First-principles data

* BeZnSeTe in P3m1, (0001) in-plane biaxial strain of +0.75%: DFT-PBEsol strain-induced change in total energy 0.970 meV/atom, direction-averaged in-plane stress σip (positive for tension) 1.001 GPa
* rocksalt PbTe in Fm-3m, (001) in-plane biaxial strain of +1.5%: DFT-PBEsol strain-induced change in total energy 5.722 meV/atom, direction-averaged in-plane stress σip (positive for tension) 1.765 GPa
* cubic BaF2, under uniaxial strain of +2.4% in the [001] direction, other dimensions fixed: PET-OMat-S+D3(BJ) (machine-learned potential) strain-induced change in total energy 3.286 meV/atom, σ (uniaxial, tension positive) 2.088 GPa
* rutile-type SiO2, -2% strain applied along the [110] axis: BKS (force field) strain-induced change in total energy 6.354 meV/atom, σ (uniaxial, tension positive) -13.65 GPa